Relaxed structures from a DFT study of these cases:
- an O vacancy with added 2 H near the interface of SiO2 on the polar faces of GaN
- an O vacancy near the interface of SiO2 on the polar faces of GaN

They can include metastable forms and reference structures, such as a clean host or a free molecule. Learned potentials proposed many of the starting structures, and made any amorphous part.

A periodic cell (Ga79H8N75O72Si33, charge +2), relaxed in HSE06:
267
Lattice="11.4786 0 0 -0.4415 11.4701 0 0.483 -0.349 25.1699" pbc="T T T"
N 8.474 7.225 0.523
N 2.32 8.87 0.455
N 4.613 11.139 0.618
N 9.402 4.203 0.718
N 3.244 5.754 0.727
N 0.137 6.498 0.736
N 5.428 8.038 0.7
N 6.266 4.902 0.759
N 10.727 9.585 0.844
N 1.907 0.478 0.872
N 10.333 1.209 0.926
N 7.219 1.947 0.916
N 1.03 3.487 0.868
N 7.739 10.377 0.868
N 4.133 2.742 0.983
Ga 4.091 9.374 1.217
Ga 8.033 5.452 1.264
Ga 1.901 7.083 1.264
Ga 10.272 7.756 1.254
Ga 7.216 8.57 1.328
Ga 1.047 10.108 1.326
Ga 6.776 0.136 1.391
Ga 3.738 0.903 1.354
Ga 8.998 2.453 1.444
Ga 2.785 4.016 1.437
Ga 11.143 4.758 1.37
Ga 5.019 6.226 1.369
Ga 0.582 1.723 1.509
Ga 5.902 3.207 1.531
Ga 9.474 10.911 1.502
N 4.116 9.339 3.228
N 3.701 0.909 3.346
N 11.171 4.742 3.337
N 8.086 5.514 3.265
N 5.013 6.277 3.317
N 1.923 7.068 3.254
N 10.274 7.797 3.254
N 7.215 8.557 3.29
N 1.044 10.09 3.298
N 6.778 0.141 3.363
N 0.606 1.698 3.438
N 8.979 2.455 3.406
N 2.791 3.997 3.379
N 9.442 10.867 3.435
N 5.898 3.21 3.451
Ga 3.242 5.794 3.931
Ga 0.145 6.545 3.889
Ga 8.531 7.278 3.928
Ga 5.438 8.07 3.91
Ga 2.374 8.835 3.92
Ga 10.764 9.56 3.943
Ga 1.935 0.398 3.962
Ga 10.314 1.189 4.026
Ga 7.221 1.92 4.011
Ga 4.112 2.699 3.988
Ga 1.025 3.493 3.996
Ga 9.398 4.258 3.961
Ga 6.342 5.018 3.97
Ga 7.662 10.334 3.968
Ga 4.57 11.097 3.951
N 1.924 0.401 5.937
N 4.118 2.709 5.949
N 1.03 3.479 5.946
N 9.399 4.253 5.927
N 6.339 5.019 5.928
N 3.261 5.786 5.885
N 0.156 6.545 5.875
N 8.537 7.288 5.905
N 5.457 8.068 5.896
N 2.382 8.844 5.894
N 10.772 9.576 5.913
N 7.672 10.339 5.944
N 4.579 11.103 5.931
N 10.322 1.178 5.994
N 7.216 1.931 5.965
Ga 3.691 0.912 6.527
Ga 8.981 2.464 6.545
Ga 5.896 3.235 6.535
Ga 2.798 4.017 6.517
Ga 11.173 4.76 6.502
Ga 5.017 6.287 6.544
Ga 1.936 7.052 6.483
Ga 10.299 7.806 6.519
Ga 7.22 8.556 6.547
Ga 1.046 10.09 6.546
Ga 9.448 10.839 6.545
Ga 6.788 0.144 6.55
Ga 0.624 1.69 6.562
Ga 8.086 5.522 6.58
Ga 4.143 9.323 6.552
N 1.962 7.054 8.423
N 6.802 0.15 8.532
N 3.693 0.917 8.497
N 8.981 2.449 8.505
N 5.893 3.241 8.5
N 2.787 4.034 8.465
N 11.166 4.75 8.456
N 5.031 6.283 8.518
N 10.293 7.817 8.489
N 7.235 8.559 8.531
N 1.048 10.095 8.543
N 9.469 10.833 8.536
N 0.643 1.69 8.575
N 8.075 5.513 8.563
N 4.16 9.323 8.551
Ga 4.099 2.746 9.034
Ga 0.191 6.547 8.983
Ga 10.309 1.176 9.057
Ga 7.205 1.965 9.104
Ga 1.041 3.54 9.086
Ga 9.416 4.232 9.123
Ga 3.262 5.795 9.148
Ga 2.365 8.798 9.114
Ga 7.694 10.336 9.123
Ga 4.582 11.137 9.088
Ga 1.97 0.384 9.154
Ga 6.302 5.002 9.217
Ga 8.551 7.289 9.179
Ga 5.496 8.026 9.171
Ga 10.785 9.548 9.182
N 4.042 2.771 10.931
N 0.249 6.558 10.855
N 10.349 1.171 11.037
N 7.181 1.961 11.076
N 0.989 3.55 11.105
N 9.409 4.194 11.082
N 3.275 5.8 11.078
N 2.398 8.816 11.077
N 7.743 10.365 11.112
N 4.577 11.15 11.105
N 6.253 4.971 11.245
N 8.546 7.279 11.176
N 5.514 8.053 11.206
N 1.99 0.415 11.271
N 10.815 9.504 11.261
Ga 0.637 1.733 11.366
Ga 4.156 9.331 11.418
Ga 6.829 0.163 11.587
Ga 11.144 4.884 11.582
Ga 9.525 10.86 11.613
Ga 3.795 1.062 11.698
Ga 8.969 2.424 11.688
Ga 5.77 3.143 11.684
Ga 10.379 7.604 11.677
Ga 2.793 4.048 11.754
Ga 8.055 5.453 11.755
Ga 1.927 7.011 11.765
Ga 7.28 8.592 11.841
Ga 1.132 10.033 11.895
Ga 4.944 6.282 11.961
O 10.646 6.045 13.053
O 4.946 2.002 13.2
H 2.777 3.909 13.28
H 1.695 6.931 13.275
H 10.494 -0.088 13.399
O 8.83 1.799 13.404
O 6.662 -0.168 13.45
O 8.2 5.289 13.541
O 7.348 8.967 13.647
O 1.356 9.763 13.666
O 4.763 6.422 13.78
H 6.191 0.561 13.892
Si 9.621 5.545 14.231
Si 9.629 0.814 14.355
Si 6.999 10.234 14.536
Si 4.921 2.44 14.801
O 6.03 3.625 14.871
O 10.142 4.163 14.872
O 3.088 8.07 14.924
Si 2.273 9.466 14.952
O 3.41 10.648 14.971
O 8.29 11.11 14.997
Si 3.886 6.668 15.119
O 10.607 1.598 15.347
O 3.48 2.88 15.332
O 2.798 5.449 15.285
O 9.631 6.758 15.296
O 5.432 1.12 15.605
O 0.969 3.441 15.646
O 5.893 10.136 15.688
Si 10.885 3.14 15.875
Si 2.46 4.006 15.929
O 7.352 5.819 16.014
Si 4.58 11.054 16.012
Si 6.75 4.305 16.167
O 1.429 9.548 16.301
Si 8.504 6.91 16.437
O 4.742 6.761 16.53
O 8.161 8.499 16.602
O 7.867 3.261 16.671
O 10.426 9.884 16.88
O 5.587 4.423 17.283
O 10.31 3.249 17.391
O 2.574 4.104 17.506
Si 0.42 9.594 17.538
Si 8.953 9.618 17.508
O 4.122 10.865 17.52
O 7.994 10.905 17.695
Si 5.23 5.91 17.855
O 9.08 6.468 17.87
Si 8.788 3.152 18.015
O 0.463 8.172 18.321
O 0.855 10.805 18.532
O 6.574 6.386 18.673
O 8.531 1.772 18.785
Si 2.694 4.851 18.923
O 4.023 5.785 18.908
Si 7.945 0.284 19.005
O 8.355 4.329 19.041
O 9.298 9.16 19.017
Si 4.81 -0.162 19.073
O 6.357 0.27 19.148
Si 8.109 5.937 19.061
O 1.411 5.798 19.174
O 3.938 1.172 19.324
Si 0.948 7.29 19.598
O 2.828 3.645 19.962
O 3.973 10.041 20.012
Si 1.14 -0.157 20.077
O 2.237 8.021 20.233
O 1.593 1.377 20.324
Si 3.061 2.099 20.336
O 8.094 11.057 20.342
Si 9.372 10.075 20.366
O 8.576 6.569 20.456
O 10.637 11.067 20.472
O 11.196 7.12 20.651
Si 2.824 9.35 20.944
O 1.622 10.423 21.048
Si 9.734 7.336 21.299
O 9.42 8.918 21.471
O 3.908 2.206 21.702
O 5.36 0.076 22.336
O 3.23 8.92 22.457
Si 4.823 1.502 22.818
O 9.64 6.75 22.824
O 5.727 8.982 23.422
O 4.954 4.525 23.498
O 1.135 7.656 23.543
O 9.802 2.244 23.64
O 6.031 2.271 23.582
O 11.075 4.611 23.558
O 2.353 5.053 23.577
O 8.382 4.429 23.662
O 6.978 6.582 23.67
O 7.805 -0.234 23.832
O 1.14 1.191 23.761
O 4.277 6.945 23.828
Si 2.308 8.703 23.794
Ga 5.619 10.726 23.772
Ga 0.788 5.903 23.939
O 8.323 8.648 23.858
O 1.677 10.207 23.895
O 9.925 10.661 23.852
O 3.719 1.038 23.979
Ga 6.62 4.025 23.968
Si 8.53 7.061 23.954
Ga 10.873 0.903 24.114
Si 9.811 3.783 24.06
Si 3.799 5.407 24.096
Si 5.745 7.583 24.097
Si 2.332 0.284 24.282
Si 8.46 10.181 24.266
H 1.521 3.08 25.016
H 11.155 9.361 24.999
H 7.678 1.564 25.061
H 4.704 2.409 25.139

A periodic cell (Ga79H8N75O72Si33, charge +2), relaxed in HSE06:
267
Lattice="11.4786 0 0 -0.4415 11.4701 0 0.483 -0.349 25.1699" pbc="T T T"
N 8.476 7.236 0.531
N 2.314 8.882 0.466
N 4.617 11.152 0.621
N 9.405 4.215 0.724
N 3.244 5.766 0.734
N 0.138 6.508 0.746
N 5.429 8.054 0.707
N 6.266 4.916 0.762
N 1.911 0.492 0.88
N 10.339 1.222 0.929
N 7.222 1.962 0.917
N 1.035 3.501 0.872
N 10.73 9.599 0.851
N 7.744 10.392 0.871
N 4.138 2.756 0.984
Ga 4.093 9.389 1.219
Ga 8.034 5.464 1.268
Ga 1.902 7.094 1.271
Ga 10.277 7.77 1.256
Ga 7.22 8.586 1.328
Ga 1.047 10.125 1.338
Ga 6.78 0.151 1.391
Ga 3.744 0.919 1.353
Ga 9.003 2.465 1.446
Ga 2.79 4.029 1.442
Ga 11.146 4.769 1.375
Ga 5.021 6.241 1.372
Ga 0.588 1.739 1.513
Ga 5.907 3.222 1.534
Ga 9.479 10.926 1.504
N 4.123 9.361 3.229
N 3.711 0.931 3.349
N 11.184 4.76 3.343
N 8.095 5.533 3.269
N 5.021 6.297 3.322
N 1.932 7.087 3.259
N 10.285 7.818 3.256
N 7.225 8.578 3.288
N 1.054 10.112 3.306
N 6.787 0.163 3.365
N 0.618 1.719 3.443
N 8.989 2.474 3.409
N 2.802 4.016 3.384
N 9.453 10.887 3.436
N 5.908 3.23 3.455
Ga 3.25 5.813 3.934
Ga 0.155 6.566 3.891
Ga 8.542 7.302 3.924
Ga 5.448 8.094 3.905
Ga 2.384 8.854 3.923
Ga 10.774 9.581 3.946
Ga 1.947 0.419 3.967
Ga 10.326 1.209 4.026
Ga 7.23 1.941 4.013
Ga 4.123 2.72 3.992
Ga 1.039 3.513 4.003
Ga 9.411 4.277 3.958
Ga 6.352 5.039 3.971
Ga 7.673 10.355 3.965
Ga 4.578 11.12 3.951
N 1.943 0.428 5.944
N 9.422 4.279 5.923
N 6.355 5.046 5.935
N 3.272 5.807 5.89
N 0.173 6.572 5.877
N 8.555 7.322 5.898
N 5.473 8.1 5.888
N 2.396 8.868 5.897
N 10.789 9.605 5.913
N 7.689 10.366 5.937
N 4.591 11.133 5.931
N 10.341 1.203 5.991
N 7.232 1.961 5.969
N 4.136 2.736 5.957
N 1.053 3.504 5.954
Ga 6.804 0.166 6.541
Ga 3.707 0.942 6.535
Ga 9.004 2.49 6.536
Ga 5.91 3.261 6.54
Ga 2.82 4.039 6.532
Ga 11.196 4.787 6.502
Ga 5.027 6.324 6.529
Ga 1.952 7.079 6.488
Ga 10.318 7.835 6.518
Ga 7.235 8.587 6.542
Ga 1.063 10.116 6.549
Ga 9.464 10.866 6.544
Ga 0.641 1.716 6.566
Ga 8.113 5.555 6.56
Ga 4.157 9.352 6.55
N 1.983 7.082 8.429
N 6.822 0.176 8.514
N 3.712 0.957 8.51
N 9.012 2.481 8.495
N 5.915 3.277 8.525
N 2.82 4.055 8.492
N 11.198 4.782 8.456
N 8.118 5.56 8.538
N 5.04 6.333 8.496
N 10.32 7.853 8.487
N 7.253 8.597 8.524
N 4.177 9.358 8.543
N 1.069 10.125 8.545
N 9.49 10.865 8.53
N 0.666 1.723 8.578
Ga 0.212 6.581 8.989
Ga 10.335 1.203 9.059
Ga 7.244 1.975 9.071
Ga 4.119 2.767 9.071
Ga 1.064 3.569 9.098
Ga 9.446 4.266 9.105
Ga 6.341 5.081 9.142
Ga 2.388 8.829 9.118
Ga 7.716 10.373 9.129
Ga 4.605 11.169 9.088
Ga 1.988 0.412 9.16
Ga 3.285 5.828 9.152
Ga 8.577 7.34 9.17
Ga 5.515 8.071 9.168
Ga 10.804 9.586 9.188
N 0.27 6.592 10.864
N 10.377 1.206 11.035
N 4.117 2.787 11.025
N 7.22 1.985 11.052
N 1.03 3.581 11.121
N 9.439 4.234 11.058
N 3.304 5.824 11.082
N 2.424 8.845 11.082
N 7.771 10.412 11.101
N 4.596 11.187 11.075
N 6.302 5.085 11.158
N 8.573 7.343 11.164
N 5.535 8.094 11.197
N 2.005 0.444 11.265
N 10.836 9.544 11.259
Ga 0.657 1.766 11.376
Ga 5.894 3.274 11.422
Ga 4.182 9.375 11.42
Ga 6.851 0.186 11.64
Ga 11.171 4.917 11.589
Ga 9.542 10.899 11.648
Ga 3.799 1.049 11.729
Ga 9.004 2.466 11.669
Ga 8.101 5.521 11.706
Ga 10.402 7.649 11.675
Ga 2.829 4.088 11.793
Ga 1.952 7.042 11.769
Ga 7.296 8.651 11.855
Ga 1.149 10.057 11.897
Ga 4.969 6.337 11.953
O 10.63 6.048 13.056
H 2.821 3.921 13.311
H 1.705 6.933 13.274
O 6.519 -0.101 13.422
H 10.411 -0.102 13.389
O 8.823 1.857 13.374
O 4.71 1.534 13.47
O 8.159 5.311 13.487
H 5.454 0.783 13.552
O 7.308 9.039 13.641
O 1.367 9.775 13.664
O 4.77 6.399 13.772
Si 9.57 5.544 14.207
Si 9.553 0.848 14.348
Si 6.865 10.354 14.45
O 10.04 4.146 14.85
O 5.933 3.474 14.863
O 3.109 8.076 14.892
Si 4.798 2.305 14.985
Si 2.254 9.45 14.967
O 8.182 11.183 14.975
Si 3.883 6.665 15.105
O 3.347 10.657 15.078
O 10.575 1.599 15.323
O 3.358 2.866 15.348
O 2.775 5.459 15.268
O 9.566 6.742 15.284
O 0.882 3.509 15.605
O 5.848 10.145 15.676
Si 10.815 3.147 15.851
Si 2.378 4.035 15.92
O 5.292 1.123 15.952
O 7.307 5.72 15.976
Si 6.68 4.214 16.135
Si 4.538 10.995 16.119
O 1.362 9.432 16.287
Si 8.438 6.833 16.432
O 4.726 6.739 16.522
O 8.083 8.405 16.648
O 7.795 3.182 16.666
O 10.371 9.785 16.879
O 5.51 4.373 17.241
O 10.246 3.236 17.369
O 2.474 4.118 17.494
Si 0.37 9.513 17.536
Si 8.896 9.531 17.512
O 4.109 10.653 17.613
O 7.956 10.831 17.695
Si 5.194 5.863 17.836
O 9.04 6.356 17.846
Si 8.732 3.094 18.002
O 0.441 8.109 18.349
O 0.812 10.741 18.512
O 6.543 6.313 18.657
O 8.517 1.705 18.764
Si 2.659 4.809 18.928
O 3.988 5.743 18.892
Si 7.921 0.223 18.998
O 8.29 4.25 19.049
O 9.261 9.091 19.025
Si 4.805 -0.264 19.122
Si 8.075 5.861 19.055
O 6.336 0.221 19.164
O 1.383 5.742 19.241
O 3.911 1.066 19.338
Si 0.926 7.241 19.633
O 2.829 3.568 19.917
Si 1.116 -0.217 20.058
O 3.999 9.964 20.102
O 1.566 1.32 20.307
Si 3.043 2.028 20.321
O 2.218 7.964 20.273
O 8.076 11.012 20.341
O 8.555 6.506 20.443
Si 9.344 10.02 20.362
O 10.618 11 20.467
O 11.169 7.082 20.679
Si 2.806 9.295 20.977
O 1.606 10.374 21.032
Si 9.696 7.29 21.296
O 9.374 8.869 21.474
O 3.881 2.171 21.692
O 5.36 0.074 22.339
O 3.205 8.896 22.497
Si 4.816 1.499 22.812
O 9.611 6.722 22.828
O 5.73 8.989 23.423
O 4.942 4.523 23.506
O 9.801 2.248 23.648
O 6.024 2.276 23.569
O 11.074 4.614 23.564
O 2.348 5.075 23.582
O 1.094 7.675 23.578
O 8.375 4.423 23.67
O 6.974 6.586 23.684
O 7.809 -0.226 23.835
O 1.145 1.211 23.77
O 4.283 6.948 23.84
Si 2.277 8.712 23.824
Ga 5.623 10.733 23.773
Ga 0.778 5.912 23.947
O 8.329 8.654 23.871
O 1.658 10.222 23.905
O 9.93 10.669 23.854
O 3.723 1.038 23.987
Ga 6.612 4.028 23.967
Si 8.525 7.067 23.965
Ga 10.878 0.911 24.115
Si 9.809 3.788 24.066
Si 3.797 5.416 24.103
Si 5.745 7.592 24.105
Si 2.331 0.297 24.29
Si 8.465 10.19 24.269
H 1.525 3.093 25.02
H 11.162 9.374 25.006
H 7.683 1.579 25.063
H 4.709 2.423 25.139

A periodic cell (Ga79H8N75O72Si33, charge +1, net moment 1 μB), relaxed in HSE06:
267
Lattice="11.4786 0 0 -0.4415 11.4701 0 0.483 -0.349 25.1699" pbc="T T T"
N 2.32 8.869 0.45
N 8.474 7.225 0.52
N 4.613 11.138 0.615
N 9.401 4.203 0.709
N 3.244 5.753 0.722
N 0.137 6.498 0.731
N 5.428 8.037 0.698
N 6.267 4.9 0.753
N 10.727 9.584 0.837
N 1.907 0.477 0.863
N 10.332 1.208 0.917
N 7.218 1.945 0.91
N 1.03 3.487 0.859
N 7.738 10.376 0.861
N 4.133 2.74 0.976
Ga 4.091 9.372 1.221
Ga 8.033 5.451 1.268
Ga 1.901 7.081 1.267
Ga 10.274 7.755 1.258
Ga 7.216 8.57 1.331
Ga 1.046 10.107 1.326
Ga 6.776 0.135 1.396
Ga 3.738 0.903 1.357
Ga 8.997 2.452 1.443
Ga 2.785 4.014 1.436
Ga 11.142 4.756 1.37
Ga 5.019 6.224 1.371
Ga 0.582 1.723 1.505
Ga 5.902 3.205 1.531
Ga 9.474 10.909 1.5
N 10.274 7.795 3.25
N 4.115 9.337 3.225
N 3.702 0.907 3.339
N 11.17 4.74 3.329
N 8.086 5.511 3.26
N 5.013 6.274 3.313
N 1.923 7.065 3.25
N 7.216 8.555 3.287
N 1.043 10.088 3.289
N 6.778 0.139 3.36
N 0.606 1.695 3.426
N 8.978 2.454 3.397
N 5.898 3.207 3.446
N 2.792 3.995 3.371
N 9.442 10.864 3.425
Ga 3.242 5.79 3.936
Ga 0.145 6.541 3.896
Ga 8.532 7.275 3.932
Ga 5.438 8.068 3.915
Ga 2.372 8.833 3.925
Ga 10.764 9.559 3.948
Ga 1.935 0.395 3.963
Ga 10.314 1.187 4.026
Ga 7.222 1.919 4.016
Ga 4.111 2.696 3.994
Ga 1.025 3.491 3.995
Ga 9.399 4.254 3.966
Ga 6.343 5.015 3.974
Ga 7.664 10.333 3.974
Ga 4.568 11.097 3.958
N 1.924 0.397 5.921
N 4.117 2.705 5.946
N 1.03 3.477 5.93
N 9.401 4.249 5.923
N 6.34 5.015 5.926
N 3.261 5.781 5.883
N 0.156 6.539 5.872
N 8.537 7.284 5.901
N 5.457 8.064 5.893
N 2.38 8.842 5.891
N 10.772 9.574 5.909
N 7.673 10.336 5.941
N 4.577 11.102 5.929
N 10.32 1.174 5.976
N 7.219 1.929 5.961
Ga 3.681 0.909 6.54
Ga 5.895 3.23 6.542
Ga 2.791 4.009 6.53
Ga 11.178 4.75 6.515
Ga 5.016 6.282 6.549
Ga 1.935 7.05 6.488
Ga 10.301 7.803 6.525
Ga 6.788 0.142 6.554
Ga 0.624 1.687 6.565
Ga 8.988 2.456 6.556
Ga 8.088 5.515 6.587
Ga 7.221 8.553 6.551
Ga 4.141 9.32 6.556
Ga 1.046 10.095 6.56
Ga 9.451 10.842 6.556
N 1.961 7.052 8.421
N 6.8 0.148 8.526
N 3.679 0.913 8.498
N 0.644 1.687 8.525
N 8.991 2.443 8.503
N 5.895 3.236 8.498
N 2.781 4.024 8.466
N 11.173 4.737 8.458
N 5.032 6.277 8.516
N 10.295 7.81 8.487
N 7.235 8.555 8.526
N 4.16 9.317 8.545
N 1.047 10.101 8.541
N 9.473 10.835 8.531
N 8.076 5.508 8.563
Ga 4.096 2.739 9.038
Ga 0.193 6.532 8.988
Ga 10.347 1.184 9.099
Ga 7.216 1.963 9.106
Ga 1.034 3.495 9.137
Ga 9.424 4.225 9.13
Ga 3.256 5.785 9.147
Ga 2.358 8.801 9.115
Ga 7.701 10.337 9.119
Ga 4.573 11.137 9.083
Ga 1.936 0.41 9.214
Ga 6.303 4.994 9.223
Ga 8.553 7.284 9.182
Ga 5.496 8.022 9.172
Ga 10.787 9.547 9.184
N 4.05 2.762 10.934
N 0.248 6.557 10.857
N 10.362 1.172 11.03
N 7.188 1.959 11.07
N 0.995 3.538 11.098
N 9.411 4.194 11.084
N 3.28 5.798 11.07
N 2.399 8.809 11.073
N 7.742 10.355 11.099
N 4.582 11.144 11.093
N 1.981 0.405 11.24
N 6.255 4.963 11.248
N 8.545 7.274 11.176
N 5.515 8.047 11.203
N 10.812 9.501 11.257
Ga 4.155 9.328 11.407
Ga 6.834 0.159 11.562
Ga 11.166 4.865 11.582
Ga 9.53 10.878 11.59
Ga 3.762 1.042 11.658
Ga 8.995 2.404 11.679
Ga 5.772 3.128 11.69
Ga 2.775 4.037 11.743
Ga 10.382 7.605 11.671
Ga 8.061 5.443 11.755
Ga 1.93 7.006 11.759
Ga 7.282 8.593 11.837
Ga 0.611 1.755 11.853
Ga 1.137 10.054 11.878
Ga 4.941 6.272 11.956
O 10.653 6.037 13.056
O 4.977 2.004 13.211
H 2.835 3.951 13.273
H 1.713 6.92 13.271
O 6.653 -0.154 13.429
H 10.484 -0.087 13.405
O 8.821 1.822 13.414
O 8.198 5.307 13.548
O 7.337 8.985 13.642
O 1.364 9.741 13.652
H 6.174 0.596 13.825
O 4.762 6.424 13.781
Si 9.624 5.55 14.23
Si 9.638 0.83 14.344
Si 6.994 10.263 14.519
Si 4.921 2.448 14.801
O 6.025 3.638 14.89
O 10.127 4.178 14.904
O 3.097 8.077 14.94
Si 2.273 9.468 14.941
O 3.403 10.657 14.975
O 8.28 11.131 14.995
Si 3.886 6.669 15.117
O 3.476 2.89 15.327
O 2.789 5.459 15.294
O 9.629 6.769 15.296
O 10.568 1.602 15.396
O 5.415 1.138 15.633
O 0.958 3.45 15.674
O 5.892 10.153 15.677
Si 10.873 3.142 15.887
Si 2.454 4.009 15.924
O 7.352 5.821 16.03
Si 4.578 11.064 16.006
Si 6.751 4.306 16.181
O 1.423 9.549 16.293
Si 8.507 6.913 16.438
O 4.743 6.755 16.533
O 8.156 8.499 16.614
O 7.865 3.261 16.688
O 10.421 9.889 16.884
O 5.596 4.425 17.309
O 10.31 3.265 17.415
O 2.593 4.105 17.504
Si 0.419 9.596 17.529
Si 8.947 9.623 17.506
O 4.131 10.855 17.519
O 7.99 10.911 17.702
Si 5.232 5.915 17.86
O 9.083 6.47 17.875
Si 8.789 3.159 18.027
O 0.461 8.177 18.319
O 0.858 10.805 18.528
O 6.573 6.399 18.683
O 8.53 1.779 18.803
Si 2.699 4.853 18.917
O 4.026 5.792 18.918
Si 7.944 0.29 19.011
O 9.295 9.165 19.018
Si 4.811 -0.163 19.065
O 8.348 4.336 19.055
Si 8.107 5.944 19.063
O 6.356 0.275 19.16
O 1.414 5.8 19.168
O 3.936 1.172 19.311
Si 0.949 7.29 19.591
O 2.826 3.647 19.961
O 3.971 10.045 20.012
Si 1.142 -0.156 20.07
O 2.237 8.022 20.229
O 1.598 1.377 20.321
Si 3.065 2.1 20.326
O 8.094 11.059 20.348
Si 9.374 10.079 20.364
O 8.576 6.579 20.459
O 10.637 11.076 20.465
O 11.198 7.118 20.648
Si 2.822 9.351 20.942
O 1.617 10.421 21.045
Si 9.738 7.34 21.298
O 9.433 8.924 21.47
O 3.919 2.203 21.688
O 5.359 0.07 22.338
O 3.23 8.918 22.453
Si 4.825 1.499 22.811
O 9.643 6.753 22.823
O 5.727 8.981 23.419
O 4.953 4.523 23.494
O 11.074 4.614 23.549
O 1.137 7.655 23.536
O 9.808 2.246 23.626
O 6.034 2.27 23.571
O 2.354 5.056 23.57
O 1.139 1.187 23.75
O 8.381 4.425 23.65
O 6.98 6.582 23.667
O 7.804 -0.235 23.823
O 4.28 6.943 23.823
Si 2.309 8.702 23.793
Ga 5.617 10.724 23.779
O 9.922 10.662 23.843
Ga 0.789 5.903 23.939
O 8.324 8.649 23.851
O 1.68 10.207 23.886
O 3.715 1.042 23.968
Ga 6.62 4.024 23.968
Si 8.532 7.064 23.954
Ga 10.872 0.903 24.111
Si 9.812 3.783 24.054
Si 3.8 5.406 24.095
Si 5.746 7.582 24.098
Si 2.332 0.284 24.276
Si 8.458 10.182 24.263
H 1.521 3.082 25.008
H 11.155 9.357 24.992
H 7.675 1.559 25.056
H 4.702 2.407 25.132
